{"compound": "rutile TiO2 with 2 La for Ti and 2 interstitial H in 8 formula units", "system": "lowest arrangement found, stress-free, space group P-1", "method": "r²SCAN+rVV10", "remark": "not checked against measurements; the rutile cell is probably only metastable; the rutile cell is partly reconstructed", "mean Ti–X distance (X = bonded atom) [Å]": 1.928, "shortest Ti–X bond (X = any bonded atom) [Å]": 1.824, "CN_eff(Ti)": 5.3, "max. Ti displacement from ideal site [Å]": 0.76, "mean La–X distance (X = bonded atom) [Å]": 2.372, "shortest La–X bond (X = any bonded atom) [Å]": 2.318}
{"compound": "near-interface H_i at the GaN(0001)/Al2O3 interface", "system": "N-face (000-1) GaN against a-Al2O3, interface 2, 4.6 Å into the amorphous side, neighbours 1 O (charge +1) or 1 Al (charge -1)", "method": "HISS", "remark": "one site in one model; one charge is only metastable; its depth differs with its charge; the same calculation in HSE06 missed its lab check", "ε(+1/0) − E_VBM, GaN [eV]": 5.15}
{"compound": "gas-phase reaction SeHBr → SeH + Br", "method": "a collision-limit estimate on PBE0-D3(BJ)", "remark": "not checked against measurements", "log10 of an upper bound on the high-pressure rate constant in s⁻¹ at 200 °C": -8.2, "log10 of an upper bound on the high-pressure rate constant in s⁻¹ at 300 °C": -4.1, "log10 of an upper bound on the high-pressure rate constant in s⁻¹ at 400 °C": -1.2}
{"compound": "amorphous In-Ga-Zn oxide (In:Ga:Zn = 1:2:1)", "system": "O atom (bonded to 1 In, 1 Ga and 1 Zn; 2.98 Å from the defect) at an O vacancy holding one H (charge -1; as H on metal; the missing O was bonded to 1 In, 2 Ga and 1 Zn; nearest metals Ga at 1.6 Å, In at 1.8 Å, Ga at 2.1 Å, Zn at 2.6 Å and Zn at 3.6 Å)", "method": "DFT-r2SCAN", "remark": "not checked against measurements; a learned potential made the glass; metals trap two of the electrons, and in HSE06 such forms are almost never as stable as charge +1; without the cell's charged background, about 0.2 eV higher per unit of positive charge; with the core hole its sign may differ", "initial-state O 1s binding energy relative to the average for oxygen in the defect-free film [eV]": -0.64, "initial-state chemical shift of the O 1s XPS binding energy from the same atom's defect-free value [eV]": -0.15}
{"compound": "HF adsorbed on α-quartz SiO2(0001) with 9.7 geminal silanols per nm²", "system": "coverage 0.70 per nm², intact", "method": "r²SCAN+rVV10", "surface deformation energy [eV]": 0.26, "E(adsorbate in adsorbed geometry) − E(relaxed free adsorbate) [eV]": 0.08, "interaction energy (E_int) of the distorted fragments, adsorbate and surface [eV]": -0.92, "Ec^nl contribution to E_ads [eV]": -0.05, "ΔZPVE upon adsorption [eV]": 0.08, "maximum harmonic frequency of the adsorbate [1/cm]": 3027}
{"compound": "MoNi3", "space_group": "Pmmn, orthorhombic", "system": "a < b setting", "method": "LAK", "remark": "not checked against measurements", "specific Sharvin conductance, (111) plane [×10¹⁵ S/m²]": 0.686, "orientation-averaged ballistic conductance per unit area [×10¹⁵ S/m²]": 0.721}
{"compound": "HNMe2 adsorbed on bare Cu(111)", "system": "coverage 1.14 per nm², intact", "method": "r²SCAN+rVV10", "shortest bond from adsorbate N to surface Cu [Å]": 2.12, "largest Δr(C–N) upon adsorption [Å]": 0.020}
{"compound": "transition state for protolytic elimination of HF from IrF6 + (CH3)3CNH2 to form Ir((CH3)3CNH)F5 in the gas phase", "system": "quartet path", "method": "ωB97X-D3(BJ)", "absolute value of the imaginary frequency [1/cm]": 210, "Hirshfeld fragment charge (first reactant) [e]": -0.40, "net spin population on the first reactant fragment": 2.04}
{"compound": "polar orthorhombic Hf0.5Zr0.5O2 (space group Pca2₁)", "system": "(011) film, εxx = εyy = +3%, single SQS cell (Hf16Zr16O64)", "method": "HSE06 on r²SCAN+rVV10 geometries", "remark": "not checked against measurements", "theoretical band gap Eg [eV]": 5.68}
{"compound": "amorphous InGaZnO4 generated with a cooling rate of 270 K/ps", "system": "O atom (bonded to 2 In, 1 Ga and 1 Zn; 3.48 Å from the defect) at an O vacancy (charge 0; the missing O was bonded to 2 Ga and 1 Zn; nearest metals Zn at 1.6 Å, Ga at 1.8 Å, Ga at 1.8 Å, Zn at 3.2 Å and In at 3.4 Å)", "method": "DFT-r2SCAN", "remark": "such values missed their lab check; a learned potential made the glass", "¹⁷O quadrupole coupling C_Q (eQV_zz/h) [MHz]": -2.42, "electric field gradient asymmetry parameter": 0.72}
{"compound": "first transition state in the aqueous cleavage of the Ge-Ge bond of GeH2(OH)-GeH3 (a cluster model of germanium) by OH⁻", "system": "3 further explicit waters, etchant at 1 mol/L, associative path; at this point: Ge-O forms and H transfer", "method": "B3LYP-D4/C-PCM", "d(Ge–Ge) for the bond to the leaving group [Å]": 2.433, "absolute value of the imaginary frequency [1/cm]": 761, "interatomic distance r(Ge-O) for the developing bond [Å]": 2.398, "angle θ between the incipient bond and the bond to the leaving group (LG) [degrees]": 85}
{"compound": "the reaction Ir(EtCp)(cod)* → Ir(cod)* + (EtCp)* on Ir(111)", "system": "cod: 1,5-cyclooctadiene", "method": "harmonic transition-state theory on r²SCAN+rVV10//rev-vdW-DF2", "remark": "the same calculation in rev-vdW-DF2 missed its lab check on barriers; the saddle is mainly another motion than the bond's breaking", "log10 k_fwd (s⁻¹) at 200 °C": 4.9, "log10 k_fwd (s⁻¹) at 300 °C": 6.4, "log10 k_fwd (s⁻¹) at 400 °C": 7.4, "log10 of the site-normalized backward rate constant in s⁻¹ at unit coverages, 300 °C": -21.6, "log10 of the probability of reaction per surface impingement from the gas at 300 °C": 0.0}
{"compound": "bare wurtzite ZnO(10-10)", "system": "ordered monolayer of the thiol C8H18S (R-SH → RS* + H*, R = octyl, H* on a surface anion)", "method": "BEEF-vdW on rev-vdW-DF2 geometries", "remark": "this kind of calculation missed its lab check", "packing density with the lowest energy per molecule among 2.98, 3.98 and 4.47 [molecules/nm²]": 2.98}
{"compound": "clean W(110)", "system": "reaction [C4H10O3Si]H* + MoCl5 → [C4H10O3Si]MoCl4* + HCl at a full inhibitor layer of butyltrihydroxysilane (bound by Si(nBu)(OH)3 → SiC4H11O3* + ½ H2; 5.4 per nm²), 1.48 nm² periodic slab model", "method": "r²SCAN+rVV10", "remark": "not checked against measurements; from a constrained structure, not a true saddle", "ETS relative to the separated reactants [eV]": 0.47}
{"compound": "O vacancy decorated with 2 F atoms near the amorphous HfO2/amorphous In3GaZn2O8 interface", "system": "depth in a-HfO2 = 0.0 Å, relative to interface 2", "method": "DFT-HSE06", "remark": "one site in one model; the glass itself may hold the carrier; this method missed its lab check", "(+2/0) charge transition level above the VBM of amorphous In3GaZn2O8 [eV]": 0.64}
{"compound": "CN adsorbed on Rh(111) precovered with 4.0 C per nm²", "system": "1.01 nm² cell", "method": "rev-vdW-DF2", "remark": "the layer rearranges into a higher form than its reference, and a lower one may exist", "shortest C–Rh bond length between adsorbate and surface [Å]": 1.94, "shortest N–Rh bond length between adsorbate and surface [Å]": 2.40, "d_C–N of the adsorbed species [Å]": 1.21}
{"compound": "tetragonal (P42/nmc) Hf0.5Zr0.5O2 with Ba on 3.12% of the cation sites and compensating vacancies on 1.56% of the O sites", "system": "clamped to the polar phase's (001) plane at 0% biaxial strain, in its own lowest orientation, one quasi-random Zr16Hf15BaO63 cell", "method": "DFT-PBEsol", "remark": "not checked against measurements; the tetragonal cell is distorted, and is tetragonal only on average", "one third of the trace of the optical dielectric tensor": 5.30}
{"compound": "TS1 for Si-N cleavage of Si(OH)3-NHBH2 (SiBN cluster model) by aqueous F⁻", "system": "3 further explicit waters, etchant at 1 mol/L, associative path; at this point: Si-F forms", "method": "ωB97M-V/SMD//B3LYP-D4", "Si-N WBO (bond to leaving group)": 0.66, "central Si atomic charge (IAO) [e]": 1.88, "net atomic charge of the leaving N from IAO population analysis [e]": -0.96, "Wiberg index of the developing Si···F bond": 0.23}
{"compound": "gaseous Ru(CO)5", "system": "name: pentacarbonylruthenium", "method": "binary-encounter-Bethe (BEB) theory on Hartree-Fock orbitals with an ωB97M-V threshold", "remark": "not checked against measurements; Hartree-Fock's electronic state may differ from DFT's", "Maxwell-averaged electron ionisation rate coefficient ⟨σv⟩ at Te = 2 eV [m³/s]": 5.3e-16, "Maxwell-averaged electron ionisation rate coefficient ⟨σv⟩ at Te = 3 eV [m³/s]": 3.3e-15, "Maxwell-averaged electron ionisation rate coefficient ⟨σv⟩ at Te = 5 eV [m³/s]": 1.9e-14, "Maxwell-averaged electron ionisation rate coefficient ⟨σv⟩ at Te = 10 eV [m³/s]": 9.8e-14}
{"compound": "amorphous indium gallium zinc oxide with an atomic ratio of In:Ga:Zn = 1:1:2", "system": "O atom (bonded to 4 Zn; 2.18 Å from the defect) at an O vacancy (charge 0; the missing O was bonded to 1 In, 1 Ga and 2 Zn; nearest metals Zn at 1.6 Å, In at 1.9 Å, Zn at 2.3 Å, Ga at 2.5 Å and Zn at 3.2 Å)", "method": "DFT-r2SCAN", "remark": "not checked against measurements; a learned potential made the glass; it may ionize in a larger cell; includes a lasting rearrangement of the glass; with the core hole its sign may differ", "initial-state O 1s binding energy relative to the average for oxygen in the defect-free film [eV]": 0.54, "initial-state chemical shift of the O 1s XPS binding energy from the same atom's defect-free value [eV]": 0.28}
{"compound": "Al", "space_group": "Fm-3m, cubic", "system": "H in an interstitial position (H_i), in equilibrium with H2 at 1 bar, compound phases excluded", "method": "PBEsol on rescaled r²SCAN geometries", "log10 of the equilibrium concentration of dissolved H in atoms per host atom at 100 °C": -12.0, "log10 of the equilibrium concentration of dissolved H in atoms per host atom at 400 °C": -7.9, "log10 of the equilibrium concentration of dissolved H in atoms per host atom at 800 °C": -6.0}
{"compound": "AbA-CaC-AcA-stacked MoSe2/WSe2/WSe2 heterotrilayer (bottom layer first)", "system": "stacking sequence read from the bottom up, capital letters denote anions, lattice-matched by strain", "method": "optB86b-vdW", "remark": "not checked against measurements", "in-plane lattice constant [Å]": 3.295, "Eb per interface [meV Å⁻²]": 25.10, "electrostatic potential jump from the vacuum below to the vacuum above [mV]": 91.7, "out-of-plane polarization P_2D (positive upward) [pC/m]": 0.812}
{"compound": "AlHCl2 on the Al-terminated (001) surface of θ-phase CuAl2", "method": "rev-vdW-DF2", "remark": "this method missed its lab check", "Ead (negative = bound) [eV]": -1.72, "E_f [reference phases: Al(s), HCl(g), H2(g)] [eV]": -3.39}
{"compound": "free-standing defect-free graphene with one Cu adatom, at 4% biaxial tensile strain", "method": "rev-vdW-DF2 on r²SCAN+rVV10 geometries", "remark": "not checked against measurements", "through-sheet diffusion barrier from where the atom lands [eV]": 7.01}